Simulation summary

## amorphous In-Ga oxide (In:Ga = 1:2), O atom (bonded to 3 In and 1 Ga at 1.82 to 2.49 Å), defect-free, quenched sample 1
DFT (r2SCAN) results
remark: such values missed their lab check; a learned potential made the glass
¹⁷O C_Q: -1.51 MHz
EFG asymmetry parameter η: 0.41

## CuAu-type In₀.₅Ga₀.₅As, nearest-neighbor V_Ga–Si_In pair, atomically ordered alloy, global-minimum geometry for each charge state q
hybrid DFT (HSE06) results
remark: not checked against measurements
Ω_rel at q = 0: -22.0 Å^3
rate of change of formation energy with (001) in-plane biaxial tensile strain at charge 0: 40 meV/%
strain coefficient of the formation energy (tension positive) for uniaxial loading along [100] of the tetragonal cell with free lateral relaxation, most negative or least positive over orientations, charge 0: 7 meV/%
max ∂E_form/∂ε for uniaxial stress along tetragonal [100], tension positive, maximum taken over orientations, charge state q = 0: 32 meV/%

## organosilicate glass (SiCOH) with CH2 as a quarter of its bridges (modelled as Si32C16O48H32), reaction Si-O + HF → Si-F + H-O of one molecule with one Si-O bond, at one 1.62 Å bond picked as typical, with the attacked Si bonded to 4 O, and the leaving O to 2 Si at an angle of 144° to the bond
transition-state theory on r2SCAN+rVV10 results
remark: not checked against measurements; the glass is a bond-switching model; no tunnelling or back reaction
log10 prefactor (s⁻¹, incl. ZPE term, 25 °C): 12.4
log10 of the rate constant in s⁻¹ from the pre-reaction complex at 400 °C: 1.2
log₁₀ k_eff (effective rate per bond in s⁻¹, equilibrium with 1 bar gas, 400 °C): -1.8
log10 prefactor (s⁻¹, incl. ZPE term, 400 °C): 11.9
log10 of the rate constant in s⁻¹ from the pre-reaction complex at 900 °C: 5.6
log₁₀ k_eff (effective rate per bond in s⁻¹, equilibrium with 1 bar gas, 900 °C): 1.3

## hydrogenated amorphous silicon carbonitride (SiCN:H) with 39% H (modelled as Si36N22C28H54), reaction Si-CH3 + HCl → Si-Cl + CH4 of one molecule with one Si-CH3 bond, at one 1.87 Å bond picked as typical, with the attacked Si bonded to 4 C, and the leaving C to 3 H and 1 Si at angles of 111°, 111° and 112° to the bond, with the molecule beside it, before it reacts
r2SCAN+rVV10 results
remark: the glass is a bond-switching model
net Bader charge of the silicon atom under attack: 2.82 e
leaving C Bader charge: -0.73 e
Bader charge of the chlorine from the molecule: -0.50 e
transferred-H Bader charge: 0.40 e